Simulation summary

adsorbate-free (100) surface of Si0.5Ge0.5 with p(2×2)-ordered tilted dimers, C atom (in C2H5Zn; bonded to 2 H, C and Zn) of reacted ZnEt2 (split into C2H5Zn (on Ge) and C2H5 (on Si)), surface coverage 0.82 nm⁻² by r2SCAN ΔSCF on r2SCAN+rVV10 geometries (remark: its lab check passed, but had no case like this; one random arrangement of the alloy; other products may be lower) -> C 1s binding energy (referenced to the vacuum level of the adsorbate-free surface, calibrated to one measured line) 288.79 eV
hydroxylated α-cristobalite SiO2(101) (single silanols, 4.9 OH/nm²), C atom (bonded to 3 H and C; one of 9 alike) of intact adsorbed Al(tBu)3, surface coverage 0.61 nm⁻² by PBEsol ΔSCF on r2SCAN+rVV10 geometries (remark: its lab check passed, but had no case like this) -> C 1s binding energy (referenced to the vacuum level of the adsorbate-free surface, calibrated to one measured line) 289.25 eV
bare TiN(100) surface, C atom (bonded to 2 H, C and Ru) of intact adsorbed RuCpEt(CO)2, surface coverage 0.86 nm⁻² by PBEsol ΔSCF on r2SCAN+rVV10 geometries (remark: its lab check passed, but had no case like this) -> C 1s core-level binding energy (CLBE, Fermi-level reference, aligned to one measured peak) 284.59 eV
hydroxylated m-ZrO2(-111) slab with 4.5 bridge-bonded OH per nm² of surface, C atom (bonded to O and 2 C, and to O of the surface) of intact adsorbed acetone, surface coverage 0.75 nm⁻² by PBEsol ΔSCF on r2SCAN+rVV10 geometries (remark: its lab check passed, but had no case like this; a bond of the surface opens) -> C 1s binding energy (referenced to the vacuum level of the adsorbate-free surface, calibrated to one measured line) 292.45 eV
bare W(110) surface, C atom (bonded to 2 C and F, and to W of the surface; one of 2 alike) of intact adsorbed hexafluorobutadiene, surface coverage 0.88 nm⁻² by RPBE ΔSCF on r2SCAN+rVV10 geometries (remark: its lab check passed, but had no case like this; at best metastable, as a reacted form is lower) -> C 1s core-level binding energy (CLBE, Fermi-level reference, aligned to one measured peak) 285.86 eV
bare Co(0001) surface, C atom (bonded to H and 2 C, and to 2 Co of the surface) of intact adsorbed benzotriazole, surface coverage 1.19 nm⁻² by r2SCAN ΔSCF on r2SCAN+rVV10 geometries (remark: its lab check passed, but had no case like this) -> C 1s core-level binding energy (CLBE, Fermi-level reference, aligned to one measured peak) 284.85 eV
bare Ge(100), with buckled dimers (p(2×2)), C atom (bonded to 3 H and Al; one of 2 alike) of intact adsorbed AlMe3, coverage 0.78 per nm² by HSE06 ΔSCF on r2SCAN+rVV10 geometries (remark: its lab check passed, but had no case like this; at best metastable, as a reacted form is lower) -> C 1s binding energy (referenced to the vacuum level of the adsorbate-free surface, calibrated to one measured line) 288.30 eV
hydroxylated m-HfO2(001) slab with 7.6 bridge-bonded OH per nm² of surface, C atom (in C7H12HfNO; bonded to 3 H and N; one of 2 alike) of the adsorbed product of the step O-Hf(C5H5)(NMe2)2* + H2O → O-Hf(C5H5)(NMe2)(OH)* + HNMe2 (earlier: HfCp(NMe2)3 binds at O-H and loses NMe2 as HNMe2), surface coverage 0.95 nm⁻² by PBEsol ΔSCF on r2SCAN+rVV10 geometries (remark: its lab check passed, but had no case like this; the product may have lower forms) -> C 1s binding energy (referenced to the vacuum level of the adsorbate-free surface, calibrated to one measured line) 290.32 eV
clean β-Si3N4(0001) surface, C atom (bonded to O and W, and to N of the surface; one of 3 alike) of intact adsorbed W(CO)6, surface coverage 0.67 nm⁻² by HSE06 ΔSCF on r2SCAN+rVV10 geometries (remark: its lab check passed, but had no case like this; the surface is metastable, as it has a lower form; less sure, as electrons probably drifted into a level that the hole pulls down) -> C 1s binding energy (referenced to the vacuum level of the adsorbate-free surface, calibrated to one measured line) 290.98 eV
Si(100)-(2×1) with every dimer capped by one OH and one H, the OH groups aligned on one side of the row, C atom (in a molecule with no bond to the surface; bonded to H and 2 C; one of 5 alike) of intact adsorbed benzaldehyde, surface coverage 0.85 nm⁻² by PBEsol ΔSCF on r2SCAN+rVV10 geometries (remark: its lab check passed, but had no case like this; the surface is metastable, as it has a lower form; at best metastable, as a reacted form is lower; less sure, as electrons probably drifted into a level that the hole pulls down) -> C 1s binding energy (referenced to the vacuum level of the adsorbate-free surface, calibrated to one measured line) 290.03 eV
bare AlN(10-10) surface, C atom (in C9H17N2Zr; bonded to H, 2 C and Zr; one of 5 alike) of reacted ZrCp(NMe2)3 (split into C9H17N2Zr (on Al and N) and C2H6N (on Al)), surface coverage 0.59 nm⁻² by r2SCAN ΔSCF on r2SCAN+rVV10 geometries (remark: its lab check passed, but had no case like this; other products may be lower) -> C 1s binding energy (referenced to the vacuum level of the adsorbate-free surface, calibrated to one measured line) 290.16 eV
Ru(0001) fully covered with fcc-site H, C atom (in a molecule with no bond to the surface; bonded to N and 2 C; C-N 1.36 Å, C-C 1.40 to 1.41 Å) of intact adsorbed benzotriazole, surface coverage 0.99 nm⁻² by RPBE ΔSCF on r2SCAN+rVV10 geometries (remark: its lab check passed, but had no case like this; a charge-transfer final state, so the main line may lie higher) -> C 1s core-level binding energy (CLBE, Fermi-level reference, aligned to one measured peak) 285.54 eV
bare Rh(111) surface, C atom (in C8H13Pt; bonded to 3 H and Pt; C-Pt 2.05 Å) of the adsorbed product of the step Pt(MeCp)Me3 → Pt(MeCp)Me2* + Me*, surface coverage 1.01 nm⁻² by PBEsol ΔSCF on r2SCAN+rVV10 geometries (remark: its lab check passed, but had no case like this; the product may have lower forms; a charge-transfer final state, so the main line may lie higher) -> C 1s core-level binding energy (CLBE, Fermi-level reference, aligned to one measured peak) 283.42 eV
a-Al2O3 (7.2 OH/nm²), C atom (bonded to 3 H and C; one of 8 alike) of intact adsorbed Ti(OiPr)4, surface coverage 0.45 nm⁻² by PBEsol ΔSCF on r2SCAN+rVV10 geometries (remark: its lab check passed, but had no case like this; one small patch, and a learned potential made the glass; the surface is metastable, as it has a lower form; a bond of the surface opens) -> C 1s binding energy (referenced to the vacuum level of the adsorbate-free surface, calibrated to one measured line) 290.08 eV
bare Cu(110), C atom (in C2H5Zn; bonded to 3 H and C) of the adsorbed product of the step ZnEt2 → ZnEt* + Et*, coverage 0.93 per nm² by RPBE ΔSCF on r2SCAN+rVV10 geometries (remark: its lab check passed, but had no case like this; the product may have lower forms) -> C 1s core-level binding energy (CLBE, Fermi-level reference, aligned to one measured peak) 284.34 eV